First-principles data

Within HSE06 hybrid DFT, platinum substituting for tin in tetragonal SnO is found to have a distance from the Pt atom to its nearest neighbour, O (charge 0) of 2.00 Å and a displacement of the Pt atom from the lattice site (charge 0) of 0.94 Å.
Within RPBE//rev-vdW-DF2, the reaction Al(EtCp)(CH3)2* → Al(EtCp)(CH3)* + CH3* on Al/Ir-terminated IrAl(110) (remark: this method puts whole depositions too far uphill) is found to have a reaction energy (each species adsorbed separately) of -0.48 eV.
Within optB88-vdW//rev-vdW-DF2, the reaction Ti(N(CH3)2)2* → Ti(N(CH3)2)* + N(CH3)2* on Si/Ti-terminated Ti5Si3(0001) (remark: the same calculation in rev-vdW-DF2 missed its lab check; the program warned about an electronic state) is found to have an activation barrier from the adsorbed reactant of 0.62 eV.
A Zn atom (bonded to 4 O at 1.90 to 2.07 Å) in amorphous InGaZnO₄ cooled from the melt at 3 K/ps (defect-free quenched configuration #4) was studied in LAK on r2SCAN geometries (remark: such values missed their lab check; a learned potential made the glass), where its quadrupole coupling C_Q of ⁶⁷Zn equals -22.1 MHz.
Within PBEsol + transition-state theory with r2SCAN vibrations, Ni2Al3 (P-3m1) (0.2 at.% excess Al) (remark: the same calculation in r2SCAN missed its lab check on diffusion in compounds; leaves out a mechanism that could be faster; a lower path may exist) is found to have a Arrhenius activation energy at 300 °C of the net-transport (not tracer) diffusivity of Ni (in the basal plane) of 2.37 eV, a log10 of the net-transport (not tracer) diffusivity of Ni in cm²/s at 100 °C (in the basal plane) of -36.7, a log10 of the net-transport (not tracer) diffusivity of Ni in cm²/s at 300 °C (in the basal plane) of -25.5 and a log10 of the net-transport (not tracer) diffusivity of Ni in cm²/s at 400 °C (in the basal plane) of -22.4.
Within r2SCAN+rVV10, HexSH adsorbed on bare Cu(111) (associative (non-dissociative) adsorption at 0.67 nm⁻²) (remark: this method missed its lab check) is found to have an adsorption energy (negative if bound) of -1.41 eV.
beta-Ga₂O₃ (C2/m) containing 3.2×10²¹ tantalum atoms per cubic centimeter in place of 8.33% of its gallium atoms (neutral dopant in a periodic supercell, site coordinated by 6 O, undoped r2SCAN lattice parameters, without SOC) was studied in r2SCAN meta-GGA (remark: the same calculation in HSE06 missed its lab check; dopant states pin the Fermi level, so the carrier count is an estimate), where its optical effective mass along a (undoped host with as many electrons in rigid bands) equals 0.547 m_e, its optical effective mass along b (undoped host with as many electrons in rigid bands) equals 0.519 m_e and its optical effective mass normal to a and b (undoped host with as many electrons in rigid bands) equals 0.518 m_e.
antipolar orthorhombic (Pbca) Hf0.5Zr0.5O2 with Ni on 6.25% of the cation sites and compensating vacancies on 3.12% of the O sites (stress-free, one quasi-random Hf15Zr15Ni2O62 cell) was studied in r2SCAN meta-GGA (remark: not checked against measurements), where its energy relative to the polar Pca21 phase equals -5.9 meV per formula unit.